DFT results

Compound & Symmetry & Functional & Result \\
\hline
KEuSe₂O₈ & P-1, #2 & DFT-r2SCAN & electron occupation of the 3p subshell per potassium atom 6.0; barycentre of the filled part of the K 3p band referenced to the valence band edge Ev -10.58 eV; electron occupation of the 5d subshell per europium atom 1.1; barycentre of the filled part of the Eu 5d band referenced to the valence band edge Ev -3.26 eV; electron occupation of the 4f subshell per europium atom 6.2; barycentre of the filled part of the Eu 4f band referenced to the valence band edge Ev -0.88 eV \\
Ni₃Fe₃P₂ & C2, #5 & DFT-r2SCAN & Bader volume averaged over Fe sites 10.4 Å3; Bader volume averaged over Ni sites 10.5 Å3; Bader volume averaged over P sites 13.2 Å3 \\
TlNbO₈P₂ & P2₁/c, #14 & DFT-r2SCAN & average electron effective mass 5.30 m_0 \\
Ba₂AsAt & R-3m, #166 & r2SCAN+rVV10 shifted to the HSE06 gap & theoretical onset–gap separation (E_onset − E_gap) 0.02 eV; E_onset (direct absorption, α = 10/μm) 2.52 eV; absorption coefficient at 589 nm from direct transitions 5.3 per μm; limiting efficiency of a 0.5-micrometre-thick solar cell based on the direct absorption spectrum 24.7 % \\
AgSrSb & P6₃/mmc, #194 & r2SCAN+rVV10 & mean atoms-in-molecules (AIM) charge on Sr 1.44 e; mean atoms-in-molecules (AIM) charge on Ag -0.38 e; mean atoms-in-molecules (AIM) charge on Sb -1.05 e \\
C₅H₁₀CuO₆ & P2₁, #4 & r2SCAN+rVV10 & Cu local moment 0.69 μB \\
Ni₂ScY₂ & C2/m, #12 & DFT-r2SCAN & rigidity modulus 26.0 GPa; E 69.5 GPa; Poisson ratio (ν) 0.34; mass per unit volume 5.36 g/cm³; bulk modulus under hydrostatic loading 70.3 GPa; universal anisotropy index A^U 0.49 \\
MnNpO4 & Cmmm & r2SCAN+U & atomic volume 12.6 Å³/atom \\
CrCaKCl₆ & P-31c, #163 & r2SCAN+U+rVV10 & energy above the convex hull 28 meV atom⁻¹; mass per unit volume 2.29 g/cm³ \\
Sn₃Pd₄Sr₂As & P-4m2, #115 & DFT-r2SCAN & formation energy from the elements -0.74 eV per atom \\
Pb₈TlO₄Br₉ & P4/n, #85 & r2SCAN+rVV10 & energy above the convex hull 0.0 meV atom⁻¹; cohesive energy Ec 3.55 eV per atom; mass per unit volume 7.11 g/cm³; E_form (SOC) -1.081 eV per atom \\
Al₄IrSr & Pmma, #51 & DFT-r2SCAN & electron occupation of the 5d subshell per iridium atom 8.3; EF-referenced center of mass of the occupied Ir 5d partial DOS -3.42 eV; electron occupation of the 3p subshell per aluminum atom 2.3; EF-referenced center of mass of the occupied Al 3p partial DOS -3.12 eV \\